Calculated properties

We ran rev-vdW-DF2 on N₂ on NH-precovered Rh(211) (9.4 NH/nm²) (1.07 nm² cell) (remark: this method missed its lab check on clean surfaces) and found that its energy of adsorption (negative = exothermic) is -0.27 eV and its E_ads − E_ads(clean surface), positive if weaker is 0.56 eV.
When BH₃ adsorbed on Mo(321) already carrying 6.3 Br adatoms per square nanometre (1.11 nm² cell) is calculated with rev-vdW-DF2 (remark: this method missed its lab check on clean surfaces), the energy of adsorption (negative = exothermic) is -2.31 eV and the E_ads − E_ads(clean surface), positive if weaker is 0.57 eV.